With r²SCAN, we obtain for Be₂Ge₂As₃P [C2, No. 5] a clamped-ion permittivity ε_∞ computed with the r2SCAN functional of 10.75.
Calculations on SiAsTe₃ [R3̄, No. 148] with r²SCAN yield a clamped-ion permittivity ε_∞ computed with the r2SCAN functional of 18.09.
Calculations on chalcopyrite lithium indium disulfide [I4̄2d, No. 122] with r²SCAN yield a clamped-ion permittivity ε_∞ computed with the r2SCAN functional of 4.61.
With r²SCAN, we obtain for stannite copper cadmium germanium sulfide a clamped-ion permittivity ε_∞ computed with the r2SCAN functional of 8.14.